According to DFT-PBE, ordered Zr0.2Ti0.8N (space group Immm, No. 71) (at a pressure of 6 GPa) has a theoretical energy band gap of 0.00 eV.
At the RPBE level, ordered Hf0.5Zr0.5O2 (space group Pban, No. 50) shows an atomic volume of 11.8 Å³ per atom.
According to PBE+D3(BJ), ordered MoSe0.25Te1.75 (space group Pm, No. 6) (uniaxially strained by -0.5% along [100]) has a largest Se–ligand distance in the first coordination shell of 2.523 angstrom and a mean transverse normal strain of 0.176 %.
According to PET-MAD-S 1.6+D3(BJ) (machine-learned potential), CdHgBr4 (space group P-4m2) has an atomic volume of 32.7 Å³ per atom.
According to DFT-PBEsol, FeRbPBr (space group Cc, No. 9) (uniaxially strained by +2% along [001]) (remark: doubtful) has an atomic volume of 26.6 Å³ per atom.
According to DFT-PBE, HfSi4C5 (space group P3m1, No. 156) (same cell size and shape as GeSi4C5) has an average nearest-neighbor distance ⟨dNN⟩ of 1.880 angstrom and a mean distance between the hafnium site and the 4 closest atoms of 2.073 angstrom.
According to PBE0@PBE, a 2D slab of SnPbO2 (+4% equibiaxial in-plane strain) has a theoretical minimum direct energy gap of 3.790 eV.
According to PBE+U, Mn3NiP4O16 (space group Pm) has a highest spin magnetic moment among all atomic sites of 3.890 μB.
At the GW (G₀W₀@PBEsol) level, CdSrF4 (space group R-3m, No. 166) shows a theoretical minimum direct energy gap of 7.514 eV.
At the WC level, V2TiWO8 (space group Pm, No. 6) shows a DOS within ~0.4 eV of EF of 0.391 states/eV per atom, a spin polarization P close to the Fermi level of 64.72 % and a highest spin magnetic moment among all atomic sites of 1.451 μB.
At the DFT-PBEsol level, Nb2TaC3 (space group Cmmm, No. 65) shows a DOS within ~0.4 eV of EF of 0.333 states/eV per atom.
At the DFT-PBE level, a 2D slab of ZnS shows an ionization energy of 6.06 eV.
According to DFT-r2SCAN, InK3Cl6 (space group Fm-3m, No. 225) (at a pressure of 4.5 GPa) has a conduction-band effective mass of 0.50 mₑ.
According to DFT-HSE06, a 2D slab of ScSbSTe2 (remark: doubtful) has an ionization energy of 5.47 eV.
At the DFT-PBE level, Ge3Si5C4 (space group P3m1) (at 4.5 GPa) (remark: doubtful: the k-mesh, or the interpolation on it, may be too coarse) shows a (V − V0)/V0 of -5.385 %.
According to SevenNet-l3i5 (machine-learned potential), AgTe2Se (space group I4/mmm) (-1.5% uniaxial strain along [001]) has an atomic volume of 26.3 Å³ per atom.